Computed values

| Compound | Symmetry | Theory | Result |
|---|---|---|---|
| Ti3Mn2Ir | P4/mmm | r2SCAN meta-GGA | intraband plasma frequency 4.03 eV; √⟨v_F²⟩ 4.45 ×10⁵ m/s; interconnect figure of merit ρλ 14.8 ×10⁻¹⁶ Ω m²; ħω_p,min 3.36 eV; maximum plasma frequency 4.33 eV; ρ × λ (best axis) 12.5 ×10⁻¹⁶ Ω m² |
| ordered ZrCuSn$_{0.5}$Si$_{0.5}$As | P$\bar{4}$m2 | r2SCAN meta-GGA | intraband plasma frequency 2.82 eV; √⟨v_F²⟩ 6.33 ×10⁵ m/s; interconnect figure of merit ρλ 40.5 ×10⁻¹⁶ Ω m²; ħω_p,min 1.83 eV; maximum plasma frequency 3.20 eV; ρ × λ (best axis) 32.9 ×10⁻¹⁶ Ω m² |
| Mg5Sn3 | Cmmm | r2SCAN meta-GGA | intraband plasma frequency 4.46 eV; √⟨v_F²⟩ 7.75 ×10⁵ m/s; interconnect figure of merit ρλ 20.6 ×10⁻¹⁶ Ω m²; ħω_p,min 3.89 eV; maximum plasma frequency 5.12 eV; ρ × λ (best axis) 16.5 ×10⁻¹⁶ Ω m² |
| Ni$_{2}$RuRh | Cm | r2SCAN meta-GGA | intraband plasma frequency 4.97 eV; √⟨v_F²⟩ 3.36 ×10⁵ m/s; interconnect figure of merit ρλ 7.37 ×10⁻¹⁶ Ω m²; ħω_p,min 2.76 eV; maximum plasma frequency 5.97 eV; ρ × λ (best axis) 5.33 ×10⁻¹⁶ Ω m² |
| Ca2CuAs2 | C2/m | r2SCAN meta-GGA | intraband plasma frequency 0.76 eV; √⟨v_F²⟩ 2.63 ×10⁵ m/s; interconnect figure of merit ρλ 280 ×10⁻¹⁶ Ω m²; ħω_p,min 0.51 eV; maximum plasma frequency 1.05 eV; ρ × λ (best axis) 179 ×10⁻¹⁶ Ω m² |
| Sr$_{8}$Y | I4/mmm | r2SCAN meta-GGA | intraband plasma frequency 1.99 eV; √⟨v_F²⟩ 3.05 ×10⁵ m/s; interconnect figure of merit ρλ 42.6 ×10⁻¹⁶ Ω m²; ħω_p,min 1.69 eV; maximum plasma frequency 2.12 eV; ρ × λ (best axis) 37.0 ×10⁻¹⁶ Ω m² |
| CaScMg$_{6}$ | P4/mmm | r2SCAN meta-GGA | intraband plasma frequency 4.31 eV; √⟨v_F²⟩ 5.09 ×10⁵ m/s; interconnect figure of merit ρλ 14.6 ×10⁻¹⁶ Ω m²; ħω_p,min 4.23 eV; maximum plasma frequency 4.35 eV; ρ × λ (best axis) 14.4 ×10⁻¹⁶ Ω m² |
| YMg$_{2}$Pt$_{9}$ | R$\bar{3}$m | r2SCAN meta-GGA | intraband plasma frequency 3.75 eV; √⟨v_F²⟩ 3.75 ×10⁵ m/s; interconnect figure of merit ρλ 14.9 ×10⁻¹⁶ Ω m²; ħω_p,min 2.59 eV; maximum plasma frequency 4.21 eV; ρ × λ (best axis) 12.8 ×10⁻¹⁶ Ω m² |
| TaAlB4 | Immm | r2SCAN meta-GGA | intraband plasma frequency 5.12 eV; √⟨v_F²⟩ 7.73 ×10⁵ m/s; interconnect figure of merit ρλ 15.7 ×10⁻¹⁶ Ω m²; ħω_p,min 4.96 eV; maximum plasma frequency 5.38 eV; ρ × λ (best axis) 14.2 ×10⁻¹⁶ Ω m² |
| Sc$_{4}$MgRhGa$_{2}$ | R$\bar{3}$m | r2SCAN meta-GGA | intraband plasma frequency 3.30 eV; √⟨v_F²⟩ 4.02 ×10⁵ m/s; interconnect figure of merit ρλ 19.5 ×10⁻¹⁶ Ω m²; ħω_p,min 3.20 eV; maximum plasma frequency 3.50 eV; ρ × λ (best axis) 17.2 ×10⁻¹⁶ Ω m² |
| Zr$_{4}$AlSi | P4/mcc | r2SCAN meta-GGA | intraband plasma frequency 3.36 eV; √⟨v_F²⟩ 3.44 ×10⁵ m/s; interconnect figure of merit ρλ 16.0 ×10⁻¹⁶ Ω m²; ħω_p,min 3.09 eV; maximum plasma frequency 3.84 eV; ρ × λ (best axis) 13.1 ×10⁻¹⁶ Ω m² |
| Hf$_{5}$Fe$_{6}$Al | Immm | r2SCAN meta-GGA | intraband plasma frequency 3.34 eV; √⟨v_F²⟩ 5.24 ×10⁵ m/s; interconnect figure of merit ρλ 23.5 ×10⁻¹⁶ Ω m²; ħω_p,min 3.05 eV; maximum plasma frequency 3.64 eV; ρ × λ (best axis) 20.0 ×10⁻¹⁶ Ω m² |
| VRu$_{4}$Ga$_{3}$ | I4/mmm | r2SCAN meta-GGA | intraband plasma frequency 4.45 eV; √⟨v_F²⟩ 3.83 ×10⁵ m/s; interconnect figure of merit ρλ 10.9 ×10⁻¹⁶ Ω m²; ħω_p,min 3.85 eV; maximum plasma frequency 4.72 eV; ρ × λ (best axis) 10.4 ×10⁻¹⁶ Ω m² |
| Pd$_{5}$Ge | Cmmm | r2SCAN meta-GGA | intraband plasma frequency 4.39 eV; √⟨v_F²⟩ 4.62 ×10⁵ m/s; interconnect figure of merit ρλ 12.6 ×10⁻¹⁶ Ω m²; ħω_p,min 2.72 eV; maximum plasma frequency 5.45 eV; ρ × λ (best axis) 8.23 ×10⁻¹⁶ Ω m² |
| Ca$_{2}$Cu$_{2}$Sn | Immm | r2SCAN meta-GGA | intraband plasma frequency 3.20 eV; √⟨v_F²⟩ 5.56 ×10⁵ m/s; interconnect figure of merit ρλ 28.8 ×10⁻¹⁶ Ω m²; ħω_p,min 3.01 eV; maximum plasma frequency 3.48 eV; ρ × λ (best axis) 26.5 ×10⁻¹⁶ Ω m² |
| CrNi$_{14}$Zn | P4/mmm | r2SCAN meta-GGA | intraband plasma frequency 4.26 eV; √⟨v_F²⟩ 2.77 ×10⁵ m/s; interconnect figure of merit ρλ 9.48 ×10⁻¹⁶ Ω m²; ħω_p,min 3.64 eV; maximum plasma frequency 4.54 eV; ρ × λ (best axis) 8.71 ×10⁻¹⁶ Ω m² |
| LiPa2PuS4 | P2/m | r2SCAN meta-GGA | intraband plasma frequency 1.24 eV; √⟨v_F²⟩ 1.72 ×10⁵ m/s; interconnect figure of merit ρλ 59.8 ×10⁻¹⁶ Ω m²; ħω_p,min 1.07 eV; maximum plasma frequency 1.52 eV; ρ × λ (best axis) 39.7 ×10⁻¹⁶ Ω m² |
| YMg$_{2}$Ga$_{2}$ | I4/mmm | r2SCAN meta-GGA | intraband plasma frequency 4.30 eV; √⟨v_F²⟩ 6.85 ×10⁵ m/s; interconnect figure of merit ρλ 19.6 ×10⁻¹⁶ Ω m²; ħω_p,min 3.78 eV; maximum plasma frequency 4.54 eV; ρ × λ (best axis) 18.6 ×10⁻¹⁶ Ω m² |
| VCoCuAl | F-43m | r2SCAN meta-GGA | intraband plasma frequency 0.66 eV; √⟨v_F²⟩ 1.29 ×10⁵ m/s; interconnect figure of merit ρλ 158 ×10⁻¹⁶ Ω m² |
| VCo$_{3}$Pt$_{12}$ | P4/mmm | r2SCAN meta-GGA | intraband plasma frequency 4.34 eV; √⟨v_F²⟩ 3.39 ×10⁵ m/s; interconnect figure of merit ρλ 9.89 ×10⁻¹⁶ Ω m²; ħω_p,min 3.59 eV; maximum plasma frequency 4.67 eV; ρ × λ (best axis) 8.71 ×10⁻¹⁶ Ω m² |
| Ba2Cu5Si4 | C2/m | r2SCAN meta-GGA | intraband plasma frequency 3.17 eV; √⟨v_F²⟩ 4.95 ×10⁵ m/s; interconnect figure of merit ρλ 25.4 ×10⁻¹⁶ Ω m²; ħω_p,min 2.67 eV; maximum plasma frequency 3.69 eV; ρ × λ (best axis) 19.6 ×10⁻¹⁶ Ω m² |
| ordered Sc$_{2}$Sn$_{0.5}$Ge$_{0.5}$C | P$\bar{6}$m2 | r2SCAN meta-GGA | intraband plasma frequency 4.76 eV; √⟨v_F²⟩ 8.50 ×10⁵ m/s; interconnect figure of merit ρλ 20.4 ×10⁻¹⁶ Ω m²; ħω_p,min 0.62 eV; maximum plasma frequency 5.82 eV; ρ × λ (best axis) 13.7 ×10⁻¹⁶ Ω m² |
| La$_{4}$Ni$_{2}$In$_{3}$ | P2/m | r2SCAN meta-GGA | intraband plasma frequency 2.72 eV; √⟨v_F²⟩ 3.15 ×10⁵ m/s; interconnect figure of merit ρλ 23.2 ×10⁻¹⁶ Ω m²; ħω_p,min 1.99 eV; maximum plasma frequency 3.39 eV; ρ × λ (best axis) 16.6 ×10⁻¹⁶ Ω m² |
| ScPd$_{6}$Sn$_{2}$ | C2/m | r2SCAN meta-GGA | intraband plasma frequency 4.43 eV; √⟨v_F²⟩ 6.12 ×10⁵ m/s; interconnect figure of merit ρλ 15.9 ×10⁻¹⁶ Ω m²; ħω_p,min 3.64 eV; maximum plasma frequency 5.11 eV; ρ × λ (best axis) 12.3 ×10⁻¹⁶ Ω m² |
| VPd$_{4}$Au | Pmmm | r2SCAN meta-GGA | intraband plasma frequency 3.29 eV; √⟨v_F²⟩ 3.28 ×10⁵ m/s; interconnect figure of merit ρλ 16.6 ×10⁻¹⁶ Ω m²; ħω_p,min 2.78 eV; maximum plasma frequency 4.10 eV; ρ × λ (best axis) 12.6 ×10⁻¹⁶ Ω m² |
| YPd$_{2}$Cu$_{2}$Ag | Imm2 | r2SCAN meta-GGA | intraband plasma frequency 4.15 eV; √⟨v_F²⟩ 6.39 ×10⁵ m/s; interconnect figure of merit ρλ 19.1 ×10⁻¹⁶ Ω m²; ħω_p,min 3.70 eV; maximum plasma frequency 4.42 eV; ρ × λ (best axis) 17.2 ×10⁻¹⁶ Ω m² |
| YAu$_{4}$Zn$_{2}$ | I4/mmm | r2SCAN meta-GGA | intraband plasma frequency 5.74 eV; √⟨v_F²⟩ 7.51 ×10⁵ m/s; interconnect figure of merit ρλ 12.1 ×10⁻¹⁶ Ω m²; ħω_p,min 5.71 eV; maximum plasma frequency 5.76 eV; ρ × λ (best axis) 11.5 ×10⁻¹⁶ Ω m² |
| YCoZn$_{11}$ | C2/m | r2SCAN meta-GGA | intraband plasma frequency 3.48 eV; √⟨v_F²⟩ 4.30 ×10⁵ m/s; interconnect figure of merit ρλ 19.6 ×10⁻¹⁶ Ω m²; ħω_p,min 2.26 eV; maximum plasma frequency 4.19 eV; ρ × λ (best axis) 14.8 ×10⁻¹⁶ Ω m² |
| Y$_{4}$Ni$_{2}$Ru | C2/m | r2SCAN meta-GGA | intraband plasma frequency 3.26 eV; √⟨v_F²⟩ 3.66 ×10⁵ m/s; interconnect figure of merit ρλ 17.9 ×10⁻¹⁶ Ω m²; ħω_p,min 2.61 eV; maximum plasma frequency 3.95 eV; ρ × λ (best axis) 13.1 ×10⁻¹⁶ Ω m² |
| Mg$_{3}$Ru$_{5}$P$_{4}$ | Pm | r2SCAN meta-GGA | intraband plasma frequency 2.33 eV; √⟨v_F²⟩ 2.52 ×10⁵ m/s; interconnect figure of merit ρλ 24.3 ×10⁻¹⁶ Ω m²; ħω_p,min 1.80 eV; maximum plasma frequency 2.70 eV; ρ × λ (best axis) 18.9 ×10⁻¹⁶ Ω m² |
| CaCrFeP$_{2}$ | I$\bar{4}$m2 | r2SCAN meta-GGA | intraband plasma frequency 1.60 eV; √⟨v_F²⟩ 2.96 ×10⁵ m/s; interconnect figure of merit ρλ 61.9 ×10⁻¹⁶ Ω m²; ħω_p,min 0.73 eV; maximum plasma frequency 1.89 eV; ρ × λ (best axis) 45.1 ×10⁻¹⁶ Ω m² |
| Fe$_{4}$Pd$_{5}$ | P6$_{3}$/mcm | r2SCAN meta-GGA | intraband plasma frequency 4.61 eV; √⟨v_F²⟩ 4.09 ×10⁵ m/s; interconnect figure of merit ρλ 13.2 ×10⁻¹⁶ Ω m²; ħω_p,min 4.34 eV; maximum plasma frequency 5.10 eV; ρ × λ (best axis) 9.33 ×10⁻¹⁶ Ω m² |